Mg₃Hg₂Te₅ in I4̄m2, #119 / r2SCAN meta-GGA / electron effective mass: 0.13 m0